Simulation summary

CdCa$_{4}$Te$_{5}$ (space group I4/mmm) by PET-OMAD-S (machine-learned potential) → elastic constant C44 16.16 GPa, Poisson's ratio (Hill average) 0.252, longitudinal speed of sound in a polycrystal 3.759 km/s, transverse speed of sound in a polycrystal 2.163 km/s, elastic Debye temperature 229.2 K
Fe$_{3}$N$_{2}$ (space group I4/mmm), -0.75% strain applied along the [100] axis by GGA-PBEsol (remark: not the ground state) → density of states within about 0.4 eV of the Fermi level 1.125 states/eV per atom, highest zone-centre vibration of the computed cell 655.4 cm⁻¹, largest spin moment on one atom 2.046 μB, energy relative to the unstrained cell 0.345 meV/atom, uniaxial stress, positive in tension -1.627 GPa
Al5AsSb4 (space group Cm) by PET-MAD-S 1.6+D3(BJ) (machine-learned potential) → energy of formation -0.3 eV/atom
2H-SiC, applied [11$\bar{2}$0]–[1$\bar{1}$00] shear of +2.4% by AM05 → energy relative to the unstrained cell 3.648 meV/atom, shear stress 4.714 GPa
Si2CGe (space group P63mc), -2.25% biaxial strain in the (0001) plane, other dimensions held by rMGGAC → density of states within about 0.2 eV of the Fermi level 0.149 states/eV per atom
ordered Zn$_{0.5}$Cd$_{0.5}$S$_{0.25}$Te$_{0.75}$ (space group C2) by HSE → volume 29 Å³/atom
NaBrF2 (space group P63/mmc), at 8 GPa by HSE → calculated smallest direct gap 2.637 eV
Ti3Ir2Si3 (space group P-62m) by GGA-PBEsol → density of states within about 0.2 eV of the Fermi level 0.705 states/eV per atom, shear modulus (Hill average) 86.77 GPa, Young's modulus (Hill average) 223.9 GPa, elastic constant C11 281.2 GPa, elastic constant C12 114.8 GPa, elastic constant C13 126.5 GPa